Computed values

AuSrP (space group P63/mmc) by HSEsol → net magnetic moment 0.00 μB per atom
CuLiO2 (space group I41/a) by HSEsol → volume 8.9 Å³ per atom
SnPd2Tm (space group Fm-3m) by DFT (PBE) → formation energy -0.88 eV per atom
Mn2HF3 (space group Amm2) by r2SCAN+U → formation energy -2.19 eV per atom